Calculated properties

At the rev-vdW-DF2 on r2SCAN+rVV10 geometries level, one Ar atom in amorphous MgSiO3 (at one cell's lowest site, centred 2.69 Å from the nearest atom of the undisturbed glass, closest contact Ar to O 2.82 Å) (remark: not checked against measurements; a learned potential made the glass) shows a solution energy (relative to the free gas, negative if bound) of 0.06 eV. According to r2SCAN+rVV10, a slab model of the orthorhombic Pca21 Hf₀.₅Zr₀.₅O₂ (010) surface (free-standing, 6 cation layers) (polar axis c, Hf and Zr in alternate planes, 2×1 cell, bare, doped with 1 Ti for Hf per 53 Å² cell, dopants in the middle layers) (remark: not checked against measurements; the k-mesh can miss a band edge) has a surface ionization potential on the side where the vacuum level lies higher of 8.12 eV, an ionization energy of the surface with the lower vacuum level of 7.92 eV, an electron affinity χ on the side with the higher vacuum level of 4.90 eV, a χ (surface with lower E_vac) of 4.70 eV and a theoretical bandgap (counting any surface states) of 3.22 eV. According to HSE06, a carbon-on-silicon antisite adjacent to a substitutional vanadium impurity at the silicon site in 4H-SiC (4H polytype, charge -1, spin 1, on the quasi-cubic site of Si and the quasi-cubic site of Si, about C1 symmetry, nucleus: Si with 4 C at 1.83 to 1.90 Å, 3.13 Å from the atom with the most spin) (remark: the isotropic part lacks core polarization) has a weakest principal silicon-29 hyperfine coupling of -17.9 MHz, a ²⁹Si hyperfine parameter A_2 (principal values ordered by magnitude) of -18.2 MHz and a largest-magnitude principal value of the ²⁹Si hyperfine tensor of -20.7 MHz. At the r2SCAN ΔSCF level, an O atom (neighbours Ga at 1.86 Å (which has 4 O), Zn at 1.91 Å (4 O), Zn at 1.91 Å (4 O); 2.39 Å from the defect) at an O vacancy holding one H (charge +1; as H on metal; the missing O was bonded to 2 Ga and 2 Zn; nearest metals Zn at 1.9 Å, Ga at 1.9 Å, Zn at 2.4 Å, Ga at 2.4 Å and Zn at 3.4 Å) in non-crystalline Ga-Zn oxide of metal composition Ga:Zn = 2:1 (remark: not checked against measurements; a learned potential made the glass; without the cell's charged background, about 0.2 eV higher per unit of positive charge) shows an O 1s chemical shift in binding energy, referenced to the average of all O sites in the defect-free film of -0.34 eV. According to PBEsol, Pca2₁ HfO₂ with 12.5% Y on cation sites, compensated by vacancies on 3.12% of O sites ((111) film at -2% biaxial strain, one quasi-random Hf28Y4O62 cell, lowest unconstrained path found for polarization reversal in 32 formula units) (remark: not checked against measurements) has a ferroelectric switching energy barrier of 52.9 meV per formula unit. According to TASK, an O vacancy near the interface of HfO2/SiO2 on Si(001) (model 2) (3.7 Å into the amorphous HfO2 from interface 3, the second interface of SiO2 with HfO2, at a site bonded to 3 Hf) (remark: one site in one model; a lower structure may be missing; the same calculation in HSE06 missed its lab check) has a Hubbard U of the defect level, U_eff, with q = +1 as the middle charge state of -0.03 eV. At the r2SCAN+rVV10 on rescaled rev-vdW-DF2 geometries level, Sb in place of one Mo atom 5.2 Å below the Mo(111) surface (remark: the same calculation in rev-vdW-DF2 missed its lab check on pure metals) shows an E_form(Sb_Mo) with respect to SbH₃(g) − 3/2 H₂(g) and solid Mo of -0.32 eV. At the r2SCAN level, the Cu_Zn defect in sphalerite ZnSe (in its lowest form at each charge) (remark: not checked against measurements) shows a charge-state -1 relaxation volume, Fermi level pinned to the valence band edge of -5.4 Å³, a trace of the relaxation volume tensor for q = -1, E_F at the CBM of -15.9 Å³, a dE_f/dε_∥ ((001) biaxial strain, tension positive, charge state -1, E_F = E_VBM) of 18 meV/% and a rate of change of formation energy with axial tensile strain, stress applied along [110] only, charge -1, electron chemical potential at the valence band maximum of 9 meV/%. At the harmonic transition-state theory on r2SCAN+rVV10//rev-vdW-DF2 level, the elementary step SiBr₂I₂* → SiBrI₂* + Br* on the Si-terminated (210) surface of HfSi (cell with b < c < a) (remark: the same calculation in rev-vdW-DF2 missed its lab check on barriers; it probably has a faster way to split) shows a log10 k_b (s⁻¹ per site, unit coverages) at 300 °C of 5.5 and a log10 of the reactive sticking probability at 300 °C of 0.0. According to r2SCAN+rVV10//rev-vdW-DF2, the reaction IrF6* → IrF5* + F* on Si-terminated IrSi(011) (axes b < a < c) precovered with 7.6 I per nm² (1.57 nm² cell) (remark: the same calculation in rev-vdW-DF2 missed its lab check on clean surfaces' barriers; the layer rearranges into a higher form than its reference, and a lower one may exist) has a forward barrier E_a,fwd, referenced to the adsorbed reactant of 0.22 eV. At the HSE06 level, S migration by the vacancy mechanism in MgO [Fm-3m] (path: the lowest for long-range travel, on O's site, paired with a vacancy of O, charge 0) (remark: not checked against measurements) shows a migration barrier E_m of 4.97 eV. At the level of a mean-field microkinetic model on optB88-vdW//rev-vdW-DF2 (worse than guessing on published processes), Ni thermal ALD on the Ni(111) surface with sequential Ni(dmap)2, NH₃ and H₂ pulses (doses: 10 Pa for 2 s then 100 Pa for 10 s then 100 Pa for 10 s, with 5 s purges, dmap: 1-dimethylamino-2-propoxide) (remark: this model missed its lab check; the model has no sink for the precursor's carbon, so any that stays limits growth; unlimited, CVD-like growth from an endless supply of gas, with solid C favoured) shows a net growth per cycle (GPC) of Ni at 400 °C of 71 atoms/nm². At the collision-limit rate theory on ωB97M-V//ωB97X-D3(BJ) level, the gas-phase ligand exchange TiH2Br2 + AlH3 → TiH3Br + AlH2Br (remark: not checked against measurements; no saddle was found, and the real rate may be far lower; the pair may lose H2 instead; one step's saddle wasn't found in DFT; the pair may be trapped as a complex) shows a base-10 logarithm of an upper bound on the probability of reaction per collision (100 °C, high-pressure limit) of -5.1, a base-10 logarithm of an upper bound on the probability of reaction per collision (200 °C, high-pressure limit) of -3.9, a base-10 logarithm of an upper bound on the probability of reaction per collision (300 °C, high-pressure limit) of -3.1 and a base-10 logarithm of an upper bound on the probability of reaction per collision (400 °C, high-pressure limit) of -2.5. According to LDA, α-In₂Se₃-type monolayer In₂SeTe₂ (Te-In-Se-In-Te, bottom to top) (in a form with sixfold metals and the middle anion off-centre, on its own relaxed lattice) (remark: not checked against measurements; the gap closes away from the polar form, so it's sensitive to the k-mesh) has a ΔE relative to the polar phase of 63.78 meV per 5-atom cell. At the PBEsol ΔSCF on r2SCAN+rVV10 geometries level, an F atom (in F2S; bonded to S; F-S 1.54 Å) of reacted SF6 (split into F2S (on N) and 4 × F (on Si)) on pristine (0001) facet of β-phase Si₃N₄ (coverage 0.67 per nm²) (remark: its lab check passed, but had no case like this; the surface is metastable, as it has a lower form; other products may be lower) shows a BE(F 1s) relative to E_vac of the surface prior to adsorption (single-line experimental calibration) of 693.54 eV. At the G0W0@ωB97X-D3(BJ)//ωB97X-D3(BJ) level, gaseous InCl2(NH3) (name: amminedichloroindium) (remark: not checked against measurements) shows a binding energy of occupied level 7, counted from the highest, with levels of like energy grouped of 12.3 eV, a binding energy of occupied level 8, counted from the highest, with levels of like energy grouped of 12.7 eV, a binding energy of occupied level 9, counted from the highest, with levels of like energy grouped of 14.7 eV, a binding energy of occupied level 10, counted from the highest, with levels of like energy grouped of 15.0 eV, a binding energy of occupied level 11, counted from the highest, with levels of like energy grouped of 18.6 eV and a binding energy of occupied level 12, counted from the highest, with levels of like energy grouped of 23.4 eV.